Relaxed structures from a DFT study of Mo(PhMe)2 adsorbed on Mo(110) precovered with 1.1 PhMe per nm²

They can include metastable forms and reference structures, such as a clean host or a free molecule. Learned potentials proposed many of the starting structures, and made any amorphous part.

A slab (C28H32Mo101), relaxed in rev-vdW-DF2 with the first 50 atoms held:
161
Lattice="13.6343 0 0 -4.5448 12.8545 0 0 0 30" pbc="T T F"
Mo 0 0 6
Mo 2.727 0 6
Mo 5.454 0 6
Mo 8.181 0 6
Mo 10.907 0 6
Mo -0.909 2.571 6
Mo 1.818 2.571 6
Mo 4.545 2.571 6
Mo 7.272 2.571 6
Mo 9.998 2.571 6
Mo -1.818 5.142 6
Mo 0.909 5.142 6
Mo 3.636 5.142 6
Mo 6.363 5.142 6
Mo 9.089 5.142 6
Mo -2.727 7.713 6
Mo 0 7.713 6
Mo 2.727 7.713 6
Mo 5.454 7.713 6
Mo 8.181 7.713 6
Mo -3.636 10.284 6
Mo -0.909 10.284 6
Mo 1.818 10.284 6
Mo 4.545 10.284 6
Mo 7.272 10.284 6
Mo 0.909 1.286 8.226
Mo 3.636 1.286 8.226
Mo 6.363 1.286 8.226
Mo 9.089 1.286 8.226
Mo 11.816 1.286 8.226
Mo 0 3.856 8.226
Mo 2.727 3.856 8.226
Mo 5.454 3.856 8.226
Mo 8.181 3.856 8.226
Mo 10.907 3.856 8.226
Mo -0.909 6.427 8.226
Mo 1.818 6.427 8.226
Mo 4.545 6.427 8.226
Mo 7.272 6.427 8.226
Mo 9.999 6.427 8.226
Mo -1.818 8.998 8.226
Mo 0.909 8.998 8.226
Mo 3.636 8.998 8.226
Mo 6.363 8.998 8.226
Mo 9.089 8.998 8.226
Mo -2.727 11.569 8.226
Mo 0 11.569 8.226
Mo 2.727 11.569 8.226
Mo 5.454 11.569 8.226
Mo 8.181 11.569 8.226
Mo 2.727 0 10.445
Mo -0.898 2.574 10.449
Mo 4.545 2.575 10.445
Mo 6.358 5.143 10.444
Mo 11.816 5.138 10.44
Mo 0.005 7.709 10.442
Mo 8.18 7.715 10.438
Mo 1.817 10.281 10.448
Mo 4.54 10.272 10.443
Mo 5.454 0.003 10.461
Mo 10.909 -0.001 10.459
Mo 13.625 0.006 10.462
Mo 1.825 2.566 10.459
Mo 7.254 2.582 10.453
Mo 10.001 2.573 10.456
Mo 0.893 5.146 10.456
Mo 3.637 5.139 10.458
Mo 9.073 5.156 10.468
Mo -2.715 7.697 10.46
Mo 2.727 7.718 10.463
Mo 5.48 7.705 10.466
Mo -0.894 10.272 10.458
Mo 7.258 10.293 10.472
Mo 9.989 10.283 10.457
Mo 3.646 12.84 10.457
Mo 10 6.429 12.545
Mo 0.934 1.268 12.582
Mo 3.634 1.268 12.6
Mo 6.363 1.25 12.568
Mo 9.035 1.325 12.591
Mo 0.003 3.822 12.562
Mo 2.685 3.828 12.557
Mo 10.916 3.874 12.555
Mo 1.827 6.42 12.637
Mo 4.551 6.445 12.64
Mo -1.813 9.017 12.648
Mo 3.676 9.019 12.553
Mo 6.375 9.024 12.562
Mo 9.1 8.982 12.561
Mo -2.703 11.567 12.583
Mo -0.015 11.607 12.564
Mo 2.719 11.57 12.57
Mo 11.819 1.261 12.667
Mo 5.43 3.834 12.71
Mo 8.193 3.851 12.654
Mo -0.921 6.411 12.718
Mo 0.92 9.011 12.734
Mo 5.472 11.589 12.673
Mo 8.235 11.551 12.73
Mo 7.284 6.43 12.762
C 10.257 0.514 14.545
H 9.358 1.143 14.782
C 6.88 3.772 14.796
C 7.755 4.939 14.77
C 4.905 5.258 14.775
C 0.564 6.392 14.793
C 5.78 6.427 14.789
C 1.427 7.568 14.752
C -1.422 7.869 14.785
C -0.557 9.043 14.778
C 12.754 0.296 14.887
C 11.562 1.141 14.894
C 5.461 3.938 14.933
C -0.858 6.551 14.941
C 0.88 8.904 14.937
C 6.764 11.101 14.941
C 5.565 11.93 14.904
C 7.214 6.276 14.969
H 11.639 2.211 15.114
H 7.298 2.822 15.137
H 8.778 4.797 15.137
H 3.872 5.387 15.112
H 0.992 5.45 15.146
H 2.455 7.443 15.112
H -2.451 8.001 15.132
H -0.981 9.981 15.149
C 8.104 11.692 15.066
H 0.076 0.759 15.16
H 5.354 7.363 15.166
H 6.65 10.048 15.216
H 4.586 11.506 15.15
H 9.285 9.877 15.274
H 4.866 3.152 15.397
H -1.441 5.768 15.427
H -3.419 11.378 15.416
H 2.707 9.833 15.61
H 1.294 10.916 15.621
H 9.024 7.183 15.725
C 9.252 10.903 15.674
H 7.599 8.243 15.781
C 1.623 9.882 15.812
C 7.937 7.204 15.909
Mo 6.676 12.704 16.69
H 9.175 10.846 16.774
H 1.461 9.654 16.884
H 7.76 6.912 16.962
H 3.85 10.619 17.724
H 5.273 9.563 17.906
H 8.569 0.234 18.101
H 10.052 2.244 18.148
C 9.64 0.108 18.275
C 10.484 1.252 18.296
C 4.747 10.431 18.332
C 11.899 1.102 18.431
H 12.552 1.975 18.42
C 5.637 11.639 18.369
H 7.488 10.506 18.624
C 7.052 11.507 18.562
C 7.899 12.648 18.591
H 8.981 12.519 18.671
H 4.408 10.151 19.344

A slab (C28H32Mo101), relaxed in rev-vdW-DF2 with the first 50 atoms held:
161
Lattice="13.6343 0 0 -4.5448 12.8545 0 0 0 30" pbc="T T F"
Mo 0 0 6
Mo 2.727 0 6
Mo 5.454 0 6
Mo 8.181 0 6
Mo 10.907 0 6
Mo -0.909 2.571 6
Mo 1.818 2.571 6
Mo 4.545 2.571 6
Mo 7.272 2.571 6
Mo 9.998 2.571 6
Mo -1.818 5.142 6
Mo 0.909 5.142 6
Mo 3.636 5.142 6
Mo 6.363 5.142 6
Mo 9.089 5.142 6
Mo -2.727 7.713 6
Mo 0 7.713 6
Mo 2.727 7.713 6
Mo 5.454 7.713 6
Mo 8.181 7.713 6
Mo -3.636 10.284 6
Mo -0.909 10.284 6
Mo 1.818 10.284 6
Mo 4.545 10.284 6
Mo 7.272 10.284 6
Mo 0.909 1.286 8.226
Mo 3.636 1.286 8.226
Mo 6.363 1.286 8.226
Mo 9.089 1.286 8.226
Mo 11.816 1.286 8.226
Mo 0 3.856 8.226
Mo 2.727 3.856 8.226
Mo 5.454 3.856 8.226
Mo 8.181 3.856 8.226
Mo 10.907 3.856 8.226
Mo -0.909 6.427 8.226
Mo 1.818 6.427 8.226
Mo 4.545 6.427 8.226
Mo 7.272 6.427 8.226
Mo 9.999 6.427 8.226
Mo -1.818 8.998 8.226
Mo 0.909 8.998 8.226
Mo 3.636 8.998 8.226
Mo 6.363 8.998 8.226
Mo 9.089 8.998 8.226
Mo -2.727 11.569 8.226
Mo 0 11.569 8.226
Mo 2.727 11.569 8.226
Mo 5.454 11.569 8.226
Mo 8.181 11.569 8.226
Mo -0.891 2.576 10.447
Mo 6.369 5.138 10.44
Mo 11.812 5.132 10.449
Mo 0.008 7.71 10.446
Mo 1.833 10.288 10.444
Mo 4.549 10.265 10.45
Mo -1.813 12.841 10.439
Mo 6.37 12.847 10.435
Mo -0.004 0.016 10.457
Mo 5.447 0.004 10.469
Mo 8.18 0.001 10.471
Mo 1.83 2.555 10.465
Mo 4.553 2.565 10.459
Mo 7.253 2.582 10.466
Mo 10.012 2.564 10.462
Mo 0.888 5.145 10.452
Mo 3.631 5.145 10.472
Mo 9.088 5.138 10.459
Mo -2.714 7.706 10.464
Mo 2.721 7.725 10.459
Mo 5.463 7.707 10.463
Mo 8.187 7.711 10.451
Mo -0.891 10.275 10.467
Mo 7.258 10.286 10.455
Mo 9.98 10.303 10.457
Mo 0.916 1.255 12.571
Mo 9.075 1.305 12.583
Mo 0.002 3.846 12.583
Mo 2.686 3.878 12.568
Mo 8.191 3.86 12.586
Mo 10.919 3.871 12.567
Mo 4.589 6.431 12.565
Mo 7.278 6.429 12.594
Mo 9.986 6.433 12.591
Mo -1.866 9.021 12.605
Mo 3.652 8.987 12.586
Mo 6.396 8.979 12.592
Mo 9.109 8.967 12.594
Mo 0.011 11.549 12.578
Mo 2.734 11.546 12.565
Mo -2.703 11.552 12.575
Mo 6.417 1.223 12.723
Mo 3.671 1.292 12.665
Mo 11.82 1.275 12.679
Mo 5.447 3.843 12.688
Mo -0.898 6.44 12.7
Mo 0.919 8.98 12.689
Mo 5.482 11.556 12.688
Mo 1.854 6.403 12.756
Mo 8.213 11.549 12.752
C 3.883 3.036 14.506
C 10.246 0.496 14.621
C -0.714 8.16 14.598
H 2.978 3.66 14.739
C 12.705 0.291 14.81
C 0.313 5.936 14.839
C 4.899 0.769 14.853
H 9.362 1.12 14.875
C 11.537 1.129 14.863
C 3.693 1.601 14.887
H 8.373 3.543 14.852
C 1.636 6.538 14.945
C -0.896 6.726 14.88
C 1.74 7.983 14.905
H -1.602 8.785 14.858
C 0.572 8.805 14.877
C 6.737 11.11 14.85
C 8.083 11.683 14.93
C 5.55 11.919 14.869
H 2.698 1.158 15.014
C 5.161 3.661 14.981
H 0.018 0.738 15.146
C 6.209 1.399 15.104
H 0.262 12.558 15.099
H 0.231 4.891 15.172
H 2.684 8.425 15.245
H 6.644 10.073 15.197
H 11.591 2.113 15.335
C 6.326 2.842 15.265
H 5.172 4.717 15.266
H 0.596 9.798 15.331
H 4.644 11.535 15.343
H 2.436 5.971 15.428
H 10.637 6.773 15.416
H 7.022 0.765 15.463
H 11.419 5.188 15.639
H 9.098 9.899 15.633
H -3.512 11.348 15.591
C 7.622 3.466 15.685
C -2.06 6.275 15.727
C 9.102 10.988 15.807
H 7.465 4.483 16.07
H 8.12 2.857 16.457
Mo 4.73 2.23 16.719
H -1.887 6.517 16.794
H 8.887 11.17 16.879
H 3.848 5.635 17.652
H 2.372 3.619 18.023
H 5.578 5.594 18.08
H 2.262 1.113 18.167
C 3.279 3.043 18.217
C 3.216 1.621 18.329
C 4.53 3.732 18.408
C 4.58 5.233 18.369
C 4.388 0.856 18.503
H -0.204 12.621 18.526
C 5.652 1.534 18.613
H 6.571 0.958 18.736
C 5.69 2.962 18.665
H 6.652 3.471 18.767
H 4.341 5.66 19.358

A slab (C28H32Mo101), relaxed in rev-vdW-DF2 with the first 50 atoms held:
161
Lattice="13.6343 0 0 -4.5448 12.8545 0 0 0 30" pbc="T T F"
Mo 0 0 6
Mo 2.727 0 6
Mo 5.454 0 6
Mo 8.181 0 6
Mo 10.907 0 6
Mo -0.909 2.571 6
Mo 1.818 2.571 6
Mo 4.545 2.571 6
Mo 7.272 2.571 6
Mo 9.998 2.571 6
Mo -1.818 5.142 6
Mo 0.909 5.142 6
Mo 3.636 5.142 6
Mo 6.363 5.142 6
Mo 9.089 5.142 6
Mo -2.727 7.713 6
Mo 0 7.713 6
Mo 2.727 7.713 6
Mo 5.454 7.713 6
Mo 8.181 7.713 6
Mo -3.636 10.284 6
Mo -0.909 10.284 6
Mo 1.818 10.284 6
Mo 4.545 10.284 6
Mo 7.272 10.284 6
Mo 0.909 1.286 8.226
Mo 3.636 1.286 8.226
Mo 6.363 1.286 8.226
Mo 9.089 1.286 8.226
Mo 11.816 1.286 8.226
Mo 0 3.856 8.226
Mo 2.727 3.856 8.226
Mo 5.454 3.856 8.226
Mo 8.181 3.856 8.226
Mo 10.907 3.856 8.226
Mo -0.909 6.427 8.226
Mo 1.818 6.427 8.226
Mo 4.545 6.427 8.226
Mo 7.272 6.427 8.226
Mo 9.999 6.427 8.226
Mo -1.818 8.998 8.226
Mo 0.909 8.998 8.226
Mo 3.636 8.998 8.226
Mo 6.363 8.998 8.226
Mo 9.089 8.998 8.226
Mo -2.727 11.569 8.226
Mo 0 11.569 8.226
Mo 2.727 11.569 8.226
Mo 5.454 11.569 8.226
Mo 8.181 11.569 8.226
Mo -0.902 2.577 10.445
Mo 4.543 2.571 10.448
Mo 3.65 5.13 10.45
Mo 6.363 5.142 10.445
Mo 11.808 5.135 10.436
Mo -0.003 7.711 10.443
Mo 8.182 7.714 10.447
Mo 1.817 10.29 10.442
Mo 4.537 10.272 10.437
Mo 2.726 -0.001 10.452
Mo 5.449 0.002 10.463
Mo 10.908 0.001 10.457
Mo 13.618 0.008 10.46
Mo 1.817 2.569 10.464
Mo 7.253 2.581 10.451
Mo 9.998 2.575 10.456
Mo 0.899 5.145 10.455
Mo 9.074 5.161 10.474
Mo -2.715 7.698 10.46
Mo 2.728 7.714 10.463
Mo 5.477 7.707 10.471
Mo -0.891 10.276 10.455
Mo 7.255 10.295 10.47
Mo 9.996 10.278 10.476
Mo 3.643 12.845 10.453
Mo 6.353 1.242 12.571
Mo 0.923 1.275 12.583
Mo 3.628 1.27 12.596
Mo 9.022 1.326 12.58
Mo 2.678 3.841 12.568
Mo -0.002 3.856 12.583
Mo 10.924 3.875 12.552
Mo 1.87 6.4 12.589
Mo 4.541 6.446 12.649
Mo 10.024 6.454 12.57
Mo 3.648 9.017 12.567
Mo 6.372 9.026 12.563
Mo 9.086 8.992 12.567
Mo -2.726 11.583 12.579
Mo -0.026 11.575 12.592
Mo 2.712 11.563 12.558
Mo 11.818 1.263 12.666
Mo 5.43 3.829 12.703
Mo 8.196 3.863 12.654
Mo -0.906 6.432 12.672
Mo 0.905 8.99 12.695
Mo 5.465 11.586 12.661
Mo 8.222 11.555 12.744
Mo 7.277 6.431 12.77
Mo -1.828 9.015 12.761
C 10.205 0.515 14.524
C 0.794 7.292 14.595
H 9.301 1.146 14.746
C 6.9 3.773 14.788
C 7.754 4.957 14.774
C 4.893 5.212 14.785
C 5.743 6.399 14.779
H 1.693 6.682 14.85
C -0.275 9.496 14.842
C 12.689 0.301 14.943
C 11.502 1.145 14.9
C 5.478 3.908 14.933
C -0.479 6.617 14.858
C -1.66 7.419 14.894
C 0.947 8.725 14.877
C -1.586 8.867 14.943
C 6.698 11.104 14.947
C 5.501 11.933 14.885
C 7.182 6.283 14.971
H 11.572 2.219 15.104
H 7.338 2.827 15.121
H 3.859 5.322 15.122
H 4.517 11.51 15.11
C 8.033 11.699 15.087
H 0.009 0.761 15.221
H 8.775 4.832 15.152
H 5.298 7.325 15.16
H 6.582 10.051 15.22
H -0.212 10.539 15.181
H -0.481 5.624 15.314
H 11.048 6.956 15.251
H 3.065 8.753 15.346
H 9.171 9.874 15.331
H 4.9 3.103 15.386
H -3.501 11.363 15.449
H -2.381 9.411 15.452
H 2.223 10.306 15.612
C 2.118 9.212 15.693
C 9.165 10.908 15.714
H 8.946 7.256 15.764
H 7.473 8.245 15.826
C 7.859 7.221 15.935
Mo 6.561 12.716 16.687
H 1.992 8.952 16.763
H 9.08 10.873 16.814
H 7.684 6.901 16.98
H 7.74 1.186 17.316
H 3.016 12.269 17.366
C 7.955 0.286 17.911
H 9.846 2.274 18.015
C 9.428 0.145 18.177
C 10.274 1.289 18.216
H 4.84 10.813 18.3
C 11.684 1.162 18.425
H 12.322 2.047 18.417
C 5.47 11.704 18.36
C 6.871 11.574 18.615
C 7.702 12.724 18.647
H 7.308 10.58 18.732
H 8.78 12.616 18.784
H 7.393 0.368 18.857

A slab (C28H32Mo101), relaxed in rev-vdW-DF2 with the first 50 atoms held:
161
Lattice="13.6343 0 0 -4.5448 12.8545 0 0 0 30" pbc="T T F"
Mo 0 0 6
Mo 2.727 0 6
Mo 5.454 0 6
Mo 8.181 0 6
Mo 10.907 0 6
Mo -0.909 2.571 6
Mo 1.818 2.571 6
Mo 4.545 2.571 6
Mo 7.272 2.571 6
Mo 9.998 2.571 6
Mo -1.818 5.142 6
Mo 0.909 5.142 6
Mo 3.636 5.142 6
Mo 6.363 5.142 6
Mo 9.089 5.142 6
Mo -2.727 7.713 6
Mo 0 7.713 6
Mo 2.727 7.713 6
Mo 5.454 7.713 6
Mo 8.181 7.713 6
Mo -3.636 10.284 6
Mo -0.909 10.284 6
Mo 1.818 10.284 6
Mo 4.545 10.284 6
Mo 7.272 10.284 6
Mo 0.909 1.286 8.226
Mo 3.636 1.286 8.226
Mo 6.363 1.286 8.226
Mo 9.089 1.286 8.226
Mo 11.816 1.286 8.226
Mo 0 3.856 8.226
Mo 2.727 3.856 8.226
Mo 5.454 3.856 8.226
Mo 8.181 3.856 8.226
Mo 10.907 3.856 8.226
Mo -0.909 6.427 8.226
Mo 1.818 6.427 8.226
Mo 4.545 6.427 8.226
Mo 7.272 6.427 8.226
Mo 9.999 6.427 8.226
Mo -1.818 8.998 8.226
Mo 0.909 8.998 8.226
Mo 3.636 8.998 8.226
Mo 6.363 8.998 8.226
Mo 9.089 8.998 8.226
Mo -2.727 11.569 8.226
Mo 0 11.569 8.226
Mo 2.727 11.569 8.226
Mo 5.454 11.569 8.226
Mo 8.181 11.569 8.226
Mo 4.548 2.564 10.44
Mo 6.368 5.138 10.436
Mo 11.813 5.132 10.448
Mo 0.009 7.71 10.444
Mo 1.83 10.289 10.446
Mo 4.548 10.266 10.449
Mo -1.815 12.84 10.438
Mo 5.44 0.002 10.459
Mo 8.175 0 10.47
Mo 13.625 0.012 10.474
Mo -0.889 2.578 10.45
Mo 1.829 2.556 10.467
Mo 7.258 2.588 10.45
Mo 10.017 2.563 10.459
Mo 0.889 5.143 10.454
Mo 3.633 5.143 10.477
Mo 9.09 5.137 10.459
Mo -2.713 7.707 10.461
Mo 2.722 7.725 10.459
Mo 5.463 7.707 10.463
Mo 8.188 7.709 10.451
Mo -0.891 10.277 10.469
Mo 7.261 10.291 10.47
Mo 9.983 10.298 10.45
Mo 6.369 12.849 10.455
Mo 0.929 1.272 12.579
Mo 9.067 1.32 12.566
Mo 0.013 3.848 12.588
Mo 2.705 3.873 12.583
Mo 8.195 3.857 12.591
Mo 10.909 3.872 12.564
Mo 4.584 6.432 12.574
Mo 7.285 6.416 12.592
Mo 9.986 6.429 12.592
Mo -1.867 9.024 12.596
Mo 3.65 8.983 12.587
Mo 6.386 8.972 12.584
Mo 9.105 8.968 12.593
Mo 2.725 11.541 12.552
Mo -2.71 11.562 12.573
Mo 0.02 11.561 12.585
Mo 3.655 1.28 12.691
Mo 11.824 1.267 12.676
Mo 5.465 3.833 12.707
Mo -0.903 6.434 12.695
Mo 0.916 8.979 12.688
Mo 8.233 11.527 12.726
Mo 5.487 11.56 12.673
Mo 6.391 1.256 12.751
Mo 1.854 6.401 12.753
C 10.245 0.467 14.497
C 3.899 3.104 14.601
C -0.712 8.17 14.593
H 9.352 1.105 14.738
C 0.299 5.937 14.826
C 4.857 0.835 14.894
C 11.535 1.1 14.916
C 6.193 1.399 14.943
C 3.701 1.677 14.877
C 6.334 2.845 14.86
H 3.018 3.736 14.858
C 5.198 3.734 14.889
C 1.627 6.53 14.937
C -0.904 6.737 14.871
C 1.74 7.975 14.895
H -1.596 8.8 14.852
C 0.577 8.807 14.874
C 5.544 11.889 14.903
C 12.717 0.26 15.018
C 6.742 11.061 14.971
H 11.592 2.172 15.133
H 4.556 11.452 15.09
C 8.076 11.658 15.104
H 7.295 3.26 15.193
H 0.211 4.895 15.166
H 2.687 8.41 15.239
H 6.634 10 15.222
H 0.195 12.654 15.237
H 0.042 0.727 15.267
H 2.774 1.335 15.341
H 4.56 5.761 15.348
H 0.609 9.798 15.333
H -3.441 11.233 15.337
H 6.987 0.823 15.425
H 2.408 5.963 15.448
H 10.631 6.797 15.417
H 9.155 9.799 15.406
H 11.405 5.21 15.644
C 5.266 4.994 15.716
H 6.274 5.436 15.672
C -2.067 6.297 15.726
C 9.221 10.859 15.703
Mo 6.587 12.662 16.699
H 5.021 4.784 16.776
H -1.885 6.543 16.791
H 9.219 10.915 16.804
H 2.996 12.349 17.328
H 3.601 10.693 17.608
H 8.924 1.487 17.887
C 3.57 11.713 18.02
C 9.747 0.811 18.13
C 4.954 12.259 18.239
H 11.235 2.415 18.279
C 11.063 1.339 18.361
H 5.878 10.31 18.526
C 6.043 11.389 18.497
C 7.372 11.913 18.642
C 12.136 0.469 18.653
H 13.144 0.867 18.788
H 8.206 11.229 18.812
H 3.013 11.674 18.97

A slab (C28H32Mo101), relaxed in rev-vdW-DF2 with the first 50 atoms held:
161
Lattice="13.6343 0 0 -4.5448 12.8545 0 0 0 30" pbc="T T F"
Mo 0 0 6
Mo 2.727 0 6
Mo 5.454 0 6
Mo 8.181 0 6
Mo 10.907 0 6
Mo -0.909 2.571 6
Mo 1.818 2.571 6
Mo 4.545 2.571 6
Mo 7.272 2.571 6
Mo 9.998 2.571 6
Mo -1.818 5.142 6
Mo 0.909 5.142 6
Mo 3.636 5.142 6
Mo 6.363 5.142 6
Mo 9.089 5.142 6
Mo -2.727 7.713 6
Mo 0 7.713 6
Mo 2.727 7.713 6
Mo 5.454 7.713 6
Mo 8.181 7.713 6
Mo -3.636 10.284 6
Mo -0.909 10.284 6
Mo 1.818 10.284 6
Mo 4.545 10.284 6
Mo 7.272 10.284 6
Mo 0.909 1.286 8.226
Mo 3.636 1.286 8.226
Mo 6.363 1.286 8.226
Mo 9.089 1.286 8.226
Mo 11.816 1.286 8.226
Mo 0 3.856 8.226
Mo 2.727 3.856 8.226
Mo 5.454 3.856 8.226
Mo 8.181 3.856 8.226
Mo 10.907 3.856 8.226
Mo -0.909 6.427 8.226
Mo 1.818 6.427 8.226
Mo 4.545 6.427 8.226
Mo 7.272 6.427 8.226
Mo 9.999 6.427 8.226
Mo -1.818 8.998 8.226
Mo 0.909 8.998 8.226
Mo 3.636 8.998 8.226
Mo 6.363 8.998 8.226
Mo 9.089 8.998 8.226
Mo -2.727 11.569 8.226
Mo 0 11.569 8.226
Mo 2.727 11.569 8.226
Mo 5.454 11.569 8.226
Mo 8.181 11.569 8.226
Mo 5.451 0.001 10.449
Mo 13.617 0.001 10.45
Mo -0.907 2.563 10.439
Mo 7.274 2.569 10.449
Mo 0.908 5.141 10.434
Mo 6.37 5.139 10.45
Mo 9.078 5.148 10.448
Mo 2.726 7.721 10.439
Mo 10.903 7.715 10.449
Mo -3.635 10.281 10.448
Mo 4.55 10.293 10.445
Mo 6.358 12.845 10.445
Mo 2.706 0.012 10.459
Mo 8.178 0 10.469
Mo 1.811 2.591 10.459
Mo 4.552 2.572 10.454
Mo 10.003 2.569 10.468
Mo -1.804 5.139 10.469
Mo 3.625 5.143 10.471
Mo 0.009 7.692 10.458
Mo 5.452 7.712 10.47
Mo 8.173 7.714 10.457
Mo -0.888 10.273 10.459
Mo 1.836 10.283 10.45
Mo 7.275 10.282 10.47
Mo 3.665 1.263 12.59
Mo 6.355 1.278 12.6
Mo 9.074 1.274 12.582
Mo 2.75 3.814 12.584
Mo 5.444 3.843 12.588
Mo 8.182 3.843 12.614
Mo 10.876 3.903 12.593
Mo 4.58 6.376 12.595
Mo 10.027 6.445 12.564
Mo -0.929 6.469 12.589
Mo -1.849 9.022 12.587
Mo 6.379 9.011 12.587
Mo 9.097 9.009 12.609
Mo -2.715 11.555 12.589
Mo -0.008 11.585 12.589
Mo 2.707 11.578 12.587
Mo 5.453 11.569 12.58
Mo 8.2 11.56 12.587
Mo 0.933 1.259 12.747
Mo 11.83 1.283 12.681
Mo 0.002 3.839 12.666
Mo 1.816 6.444 12.664
Mo 7.254 6.461 12.675
Mo 0.883 9.026 12.748
Mo 3.619 8.999 12.682
C 12.082 3.091 14.608
H 8.254 6.608 14.578
C 3.347 7.166 14.615
C 13.081 0.834 14.84
C 0.904 2.845 14.797
C -0.251 3.707 14.848
H 8.666 4.114 14.759
C 2.042 6.559 14.847
C 0.891 7.424 14.784
C 2.357 9.428 14.847
C 0.802 1.386 14.924
C 11.908 1.663 14.858
H 11.204 3.73 14.858
H 4.215 6.52 14.876
C 3.526 8.594 14.86
C 0.999 8.883 14.923
H 1.863 3.268 15.132
H -0.073 7.004 15.115
C 7.537 5.964 15.173
H 2.47 10.461 15.201
H 8.426 12.653 15.189
H 10.99 1.29 15.319
C 7.788 4.555 15.294
H -0.186 4.681 15.339
H 1.972 5.583 15.332
H 4.44 8.96 15.332
H 2.835 1.024 15.589
H -1.037 9.254 15.572
H 0.015 10.682 15.63
H -2.751 12.44 15.615
H 6.658 1.741 15.722
C 1.81 0.673 15.797
C -0.011 9.593 15.796
C 6.596 6.6 16.039
H 6.434 7.677 15.956
H 8.371 2.031 16.064
C 7.108 3.769 16.273
C 7.351 2.294 16.384
H 11.143 5.283 16.62
H 10.328 7.643 16.733
H 1.593 0.849 16.869
H 0.193 9.399 16.869
C 5.904 5.82 17.004
C 6.168 4.426 17.122
H 10.798 2.901 17.264
Mo 8.16 5.552 17.284
H 7.197 1.943 17.415
C 10.438 5.572 17.404
C 9.984 6.917 17.474
H 5.192 6.297 17.681
H 5.652 3.845 17.89
C 10.496 3.18 18.283
C 9.974 4.588 18.332
C 9.039 7.295 18.463
H 8.666 8.32 18.498
H 9.739 2.463 18.631
H 11.384 3.074 18.93
C 9.038 4.988 19.328
C 8.563 6.327 19.392
H 8.663 4.246 20.036
H 7.83 6.609 20.15
